Simulation summary

Pb2Fe(CN)6 [P-3] was studied in r²SCAN+rVV10, where its formation energy equals 0.17 eV per atom. Within r²SCAN+rVV10, Sr2GeTe4 [P21/m] is found to have a formation energy of -1.11 eV per atom. La3Co2Sn4 [C2/m] was studied in r2SCAN meta-GGA, where its formation energy equals -0.59 eV per atom. Within r²SCAN+rVV10, C30H18N4 [P-1] is found to have a formation energy of 0.10 eV per atom. Ba2SrIn2As4 [C2/m] was studied in r²SCAN+rVV10, where its formation energy equals -1.06 eV per atom. Within r2SCAN meta-GGA, YBaSi2 [Cmcm] is found to have a formation energy of -0.67 eV per atom. Within r2SCAN meta-GGA, Mn3PdAl4 [Pmmm] is found to have a formation energy of -0.44 eV per atom. ClO2GeF5 [C2221] was studied in r²SCAN+rVV10, where its formation energy equals -1.61 eV per atom. Within r2SCAN meta-GGA, Zr20Ge13 [P2/m] is found to have a formation energy of -0.88 eV per atom. Within r²SCAN+rVV10, NH4CaBr3 [P21] is found to have a formation energy of -1.17 eV per atom. Pu2PdKS4 [Cmcm] was studied in r2SCAN meta-GGA, where its formation energy equals -1.71 eV per atom. RhTa2Ti8 [C2/m] was studied in r2SCAN meta-GGA, where its formation energy equals -0.14 eV per atom. Within r²SCAN+rVV10, InTl3K2I6 [C2/m] is found to have a formation energy of -0.99 eV per atom. Rh6Ta2B [Fm-3m] was studied in r2SCAN meta-GGA, where its formation energy equals -0.63 eV per atom. Th2YRb3Te6 [C2/m] was studied in r²SCAN+rVV10, where its formation energy equals -1.46 eV per atom. Mn4ZnS8 [F-43m] was studied in r2SCAN meta-GGA, where its formation energy equals -0.83 eV per atom. Ni2RhSb [I-4m2] was studied in r2SCAN meta-GGA, where its formation energy equals -0.16 eV per atom. Within r2SCAN meta-GGA, Mg8RuAg2 [Immm] is found to have a formation energy of -0.08 eV per atom. Within r2SCAN meta-GGA, SnAuY2 [P21/m] is found to have a formation energy of -0.90 eV per atom. ordered Cs0.5Rb0.5Br [P4/mmm] was studied in r²SCAN+rVV10, where its formation energy equals -1.99 eV per atom. MnCo2Na3O6 [C2/m] was studied in r²SCAN+U, where its formation energy equals -1.67 eV per atom. Within r²SCAN+rVV10, TlKS3 [Cmc21] is found to have a formation energy of -0.62 eV per atom. Within r²SCAN+rVV10, C6H12ClCuNO5 [Cc] is found to have a formation energy of -0.54 eV per atom. CaLaAgSe3 [P21/m] was studied in r²SCAN+rVV10, where its formation energy equals -1.71 eV per atom.